Task: estimate the PBEsol+D3(BJ) result for the (001) surface of SrSeO4 (space group P21/c) (10.4 Å film).
Answer: calculated direct gap E_g,dir 3.905 eV

Q: What does DFT (r2SCAN) give for cubic ScPdAuZn (space group F-43m)?
A: The ΔE_f is -0.7 eV atom⁻¹.